{"compound": "trigonal NaLi₂LaBi₂", "space_group": "P-3m1", "method": "HSE", "calculated smallest direct gap [eV]": 1.311}
{"compound": "orthorhombic HfTiW", "space_group": "Imma", "method": "HISS", "density of states within about 0.2 eV of the Fermi energy [states/eV per atom]": 1.391}
{"compound": "monoclinic KBi₂NbO₆", "space_group": "C2/m", "method": "PBE0", "remark": "without LO-TO splitting", "highest optical phonon frequency at Γ [1/cm]": 862}
{"compound": "rhombohedral MgHfAs₂", "space_group": "R-3m", "method": "GGA-PBEsol", "remark": "without LO-TO splitting", "highest optical phonon frequency at Γ [1/cm]": 228}
{"compound": "rhombohedral CsBrF₂", "space_group": "R-3m", "system": "-0.75% (0001) biaxial strain", "method": "MS0", "total energy per atom referenced to zero strain [meV per atom]": 0.456, "direction-averaged in-plane stress σ_ip (positive for tension) [GPa]": -0.199}
{"compound": "orthorhombic In₃AlPAs₃", "space_group": "Pmm2", "system": "under 1 GPa", "method": "r²SCAN", "remark": "without LO-TO splitting", "highest optical phonon frequency at Γ [1/cm]": 384}
{"compound": "SrPt3In2", "space_group": "P6/mmm", "system": "on the lattice of SrPt3Al2", "method": "r²SCAN", "lowest ω_opt(Γ) (< 0 if imaginary) [1/cm]": 25.91}
{"compound": "rhombohedral InB₄NAs₄", "space_group": "R3m", "system": "+2.4% (10-10) biaxial strain", "method": "r²SCAN", "remark": "without LO-TO splitting", "highest optical phonon frequency at Γ [1/cm]": 894}
{"compound": "orthorhombic Be₂SeS", "space_group": "Imma", "method": "rVV10", "harmonic average of the effective mass of holes over crystal directions [m0]": 0.608, "Voigt–Reuss–Hill shear modulus [GPa]": 21.87, "E_Hill [GPa]": 53.19, "largest normal-mode wavenumber at the simulation cell's Brillouin-zone center [1/cm]": 644.5, "mixing energy relative to BeSe and BeS in the P4/nmm structure [meV per atom]": 1.553, "Hill-averaged Poisson ratio": 0.216}
{"compound": "Sc2AlN", "space_group": "P63/mmc", "method": "GGA-PBEsol", "formation energy [eV/atom]": -1.21}
{"compound": "monoclinic KAgZn₃O₄", "space_group": "Cm", "system": "+1.6% (010) biaxial strain", "method": "HSE", "distance from Ag to its farthest first-shell neighbor [angstrom]": 2.345, "lattice strain perpendicular to the (010) planes [%]": -1.308}
{"compound": "cubic Pt₃Si", "space_group": "Pm-3m", "method": "OFR2", "cell volume per atom [A^3/atom]": 14.5}
{"compound": "trigonal ScGa₃Al₂", "space_group": "P-3m1", "system": "in the YGa₃Al₂ lattice", "method": "LDA+SOC", "density of states within about 0.2 eV of the Fermi energy [states/eV per atom]": 0.243}
{"compound": "tetragonal Ba₂LaNbO₆", "space_group": "I4/m", "system": "uniaxial [100] strain of +1.6%", "method": "revM11", "calculated smallest direct gap [eV]": 10.27}
{"compound": "monoclinic In₃Te₂S₂", "space_group": "C2/m", "method": "r²SCAN", "isotropic aggregate V_S [km s⁻¹]": 1.926, "elastic Debye temperature θ_D [K]": 213.8}
{"compound": "rhombohedral SrZnO₂", "space_group": "R-3m", "system": "+2% (10-10) biaxial strain", "method": "PBEsol+U", "static relative permittivity": 7.4}
{"compound": "tetragonal Cs₂TiBr₅I", "space_group": "I4mm", "system": "-1% (110) biaxial strain", "method": "r²SCAN", "lowest ω_opt(Γ) (< 0 if imaginary) [1/cm]": 29.29, "average ε_∞": 3.797, "polarization-averaged long-wavelength refractive index": 1.949}
{"compound": "orthorhombic MgCd₂Zn₃S₆", "space_group": "Pmm2", "method": "PET-OMAD-S+D3(BJ) (machine-learned potential)", "formation energy [eV/atom]": -0.89}
{"compound": "hexagonal Hf₂N₂Se", "space_group": "P6₃/mmc", "method": "HSE", "calculated band gap E_g [eV]": 1.47}
{"compound": "tetragonal HfTiCu", "space_group": "I4mm", "system": "uniaxial [100] strain of +3%", "method": "mBEEF", "calculated band gap E_g [eV]": 0.00}
{"compound": "orthorhombic NaYSeTe", "space_group": "I2₁2₁2₁", "method": "PET-MAD-S 1.6 (machine-learned potential)", "cell volume per atom [A^3/atom]": 33.2}
{"compound": "monoclinic Sr₂PtI", "space_group": "P2₁/m", "method": "r²SCAN", "elastic Debye temperature θ_D [K]": 167.0}
{"compound": "tetragonal CaIn₂Se₄", "space_group": "I422", "method": "GGA-PBEsol", "remark": "without LO-TO splitting", "highest optical phonon frequency at Γ [1/cm]": 243}
{"compound": "tetragonal MnFeZn₄", "space_group": "P4/mmm", "system": "uniaxial [100] strain of +1.6%, laterally clamped", "method": "r²SCAN", "density of states within about 0.2 eV of the Fermi energy [states/eV per atom]": 0.432, "spin polarization near E_F [%]": -44.80, "maximum spin magnetic moment on a single atom [μB]": 3.929, "total energy per atom referenced to zero strain [meV per atom]": 1.852, "tension-positive uniaxial stress [GPa]": 2.858}
{"compound": "monoclinic Be₂Si₂AsP₃", "space_group": "C2", "method": "r²SCAN+D3(BJ)", "average ε_∞": 8.941, "polarization-averaged long-wavelength refractive index": 2.990}
{"compound": "tetragonal SrRu₂P₂", "space_group": "I4/mmm", "method": "GGA-PBEsol", "resistivity ρ at 300 K [micro-ohm cm]": 23.9}
{"compound": "Zr2SSeTe2", "space_group": "P3m1", "method": "DFT-LDA", "cell volume per atom [A^3/atom]": 25.0}
{"compound": "rhombohedral Li₂NbPO₆", "space_group": "R-3", "method": "SevenNet-0 (machine-learned potential)", "Voigt–Reuss–Hill shear modulus [GPa]": 119.0, "E_Hill [GPa]": 292.8, "c11 [GPa]": 328.0, "c12 [GPa]": 78.82, "c13 [GPa]": 119.9, "c33 [GPa]": 340.0}
{"compound": "orthorhombic AgHg₂BSe₃S", "space_group": "Pmn2₁", "method": "DFT-LDA", "remark": "doubtful: it includes the strain energy of another functional's geometry", "mixing energy relative to AgHg₂BS₄ and AgHg₂BSe₄ in the Pmn21 structure [meV per atom]": -6.414}
{"compound": "rhombohedral GaAl₃BP₅", "space_group": "R3m", "system": "-1% (0001) biaxial strain", "method": "r²SCAN", "remark": "doubtful", "average ε_∞": 8.359, "polarization-averaged long-wavelength refractive index": 2.891}
{"compound": "monoclinic Mg₂CdZnO₄", "space_group": "Cm", "system": "ε_biax = +1% in the (001) plane, all other strains zero", "method": "r²SCAN", "remark": "without LO-TO splitting", "highest optical phonon frequency at Γ [1/cm]": 554}
{"compound": "tetragonal Ba₂Ca₂SbTe₂Cl", "space_group": "I4/mmm", "method": "AM05", "remark": "doubtful: the cell and its end members may not have kept one structure", "mixing energy relative to Ba₄SbTe₂Cl and Ca₄SbTe₂Cl in the I4/mmm structure [meV per atom]": 45.97}